DFT results

Within BEEF-vdW, a neutral oxygen vacancy (V(O)) (site 5 of 8) in Cd₃Ga₂GeO₈ (Cm) (28-atom supercell, elemental reference states) is found to have a formation energy of 2.5 eV.
A tungsten substitutional on titanium (W(Ti)) in D022 TiAl₃ (1-in-9 replacement) was studied in rev-vdW-DF2, where its density of states within about 0.4 eV of the Fermi level equals 0.409 states/eV per atom.
Neutral lanthanum on the palladium site (La(Pd)) (site 3 of 3) in La₂PtPd₅ (Pbam) (32-site supercell) was studied in r2SCAN, where its density of states within about 0.4 eV of the Fermi level equals 0.235 states/eV per atom.
Within DD-RSH-CAM, a ruthenium substitutional on nickel (Ru(Ni)) (site 1 of 2) in α-NiMoO₄ (1-in-4 replacement) is found to have a calculated widest gap near the Fermi level of 2.732 eV, a calculated gap between filled and empty levels of 2.732 eV, a net spin moment of the cell of 6 μB and a largest spin moment on one atom of 1.825 μB. In the lab, undoped NiMoO4 (C2/m) shows a band gap of 2.2 eV.